First-principles data

Crystal & Symmetry & System & Functional & Remark & Result \\
\hline
ordered Hf0.4Zr0.6C & C2/m & point defect N_{C} (next to 4 Hf and 2 Zr), 1 out of 15 & DFT-r2SCAN & - & density of states within about 0.4 eV of the Fermi level 0.133 states/eV per atom \\
Ca2Cu4GeAs3 & C222 & - & DFT-HSE06 & - & density of states within about 0.4 eV of the Fermi level 0.212 states/eV per atom \\
Ni2AuAgPb4 & P2/m & - & DFT-r2SCAN & - & density of states within about 0.4 eV of the Fermi level 0.561 states/eV per atom \\
Ca2LaAlN & P2/m & point defect Zn_{Al}, 1 out of 6 & DFT-r2SCAN & - & density of states within about 0.4 eV of the Fermi level 0.716 states/eV per atom \\
CrRh2Pt & P4/mmm & - & r2SCAN+rVV10 & - & density of states within about 0.4 eV of the Fermi level 1.026 states/eV per atom; spin polarisation near the Fermi level 33.34 %; largest spin moment on one atom 2.792 μB \\
Cu7Al & Fm-3m & - & DFT-HSE06 & - & density of states within about 0.4 eV of the Fermi level 0.219 states/eV per atom \\
Ti2In5 & P4/mbm & point defect Nb_{In} (site 2 of 2), 5% Nb substitution & DFT-r2SCAN & - & density of states within about 0.4 eV of the Fermi level 0.666 states/eV per atom \\
CaY3Ag4 & P4/mmm & neutral point defect C_{i}, 32-atom supercell & WC & - & density of states within about 0.4 eV of the Fermi level 0.690 states/eV per atom \\
ordered ScTe0.25Se0.75 & Pmmm & neutral point defect Se_{Te}, 32-atom supercell & DFT-r2SCAN & - & density of states within about 0.4 eV of the Fermi level 0.645 states/eV per atom \\
Ti3MnFe2 & P4/mmm & neutral point defect Fe_{Mn}, 24-atom supercell & DFT-PBEsol & - & density of states within about 0.4 eV of the Fermi level 0.625 states/eV per atom; net spin moment of the cell 0.067 μB; largest spin moment on one atom 0.034 μB \\
Mg2Sc2Pd3Pt9 & I4/mmm & - & DFT-HSE06 & - & density of states within about 0.4 eV of the Fermi level 0.642 states/eV per atom; energy of mixing from MgScPd6 and MgScPt6 in the P4/mmm structure 7.606 meV/atom \\
ZrTi3C2 & P-3m1 & P substituting for C (next to 6 Ti), 1 in 12 & r2SCAN+D3(BJ)-ATM & - & density of states within about 0.4 eV of the Fermi level 0.712 states/eV per atom \\
LaNiRuGe2 & I-4m2 & neutral point defect Ni_{Ru}, 25-atom supercell & DFT-PBEsol & - & density of states within about 0.4 eV of the Fermi level 0.687 states/eV per atom \\
MnGaGe & P4/nmm & Si substituting for Ge, 1 in 8 & r2SCAN+rVV10 & doubtful: the cells may be in different spin or electronic states, so their differences needn't come from the stated change & density of states within about 0.4 eV of the Fermi level 0.419 states/eV per atom; spin polarisation near the Fermi level 20.48 %; net spin moment of the cell 19.72 μB; largest spin moment on one atom 2.861 μB \\
Au3Cu5Sn8 & P3m1 & neutral Au vacancy (site 1 of 3), 48-atom cell & DFT-HSE06 & - & density of states within about 0.4 eV of the Fermi level 0.302 states/eV per atom \\
CrHfAs2 & P-3m1 & - & DFT-PBEsol & - & density of states within about 0.4 eV of the Fermi level 0.482 states/eV per atom; largest spin moment on one atom 2.565 μB \\
Pd5Ag & P4/mmm & - & DFT-r2SCAN & - & density of states within about 0.4 eV of the Fermi level 1.373 states/eV per atom \\
Sc4Mn4Pb3Si & I4mm & - & DFT-r2SCAN & - & density of states within about 0.4 eV of the Fermi level 0.521 states/eV per atom; spin polarisation near the Fermi level -38.09 %; shear modulus (Hill average) 48.70 GPa; Young's modulus (Hill average) 120.9 GPa; largest spin moment on one atom 4.026 μB; energy of mixing from ScMnPb and ScMnSi in the P4/nmm structure 42.89 meV/atom \\
Sr2PtPd3Ga4 & P-4m2 & Pb substituting for Ga (site 1 of 3), 1 in 16 & v2-sregTM & - & density of states within about 0.4 eV of the Fermi level 0.507 states/eV per atom \\
TaNbCAs & P-6m2 & point defect Si_{As} (next to 6 Nb), 1 out of 8 & DFT-PBEsol & - & density of states within about 0.4 eV of the Fermi level 0.331 states/eV per atom \\
PtAu2Sn3 & R-3c & Ga substituting for Sn, 1 in 12 & HSE03 & - & density of states within about 0.4 eV of the Fermi level 0.317 states/eV per atom \\
ordered InP0.25As0.75 & R-3m & - & DFT-r2SCAN & - & density of states within about 0.4 eV of the Fermi level 0.450 states/eV per atom \\
ordered Hf0.5Zr0.5As0.5P0.5 & P63mc & point defect Na_{Zr}, 1 out of 8 & DFT-PBEsol & - & density of states within about 0.4 eV of the Fermi level 0.332 states/eV per atom \\
Nb6AlGaC2 & Amm2 & - & WC & - & density of states within about 0.4 eV of the Fermi level 0.460 states/eV per atom \\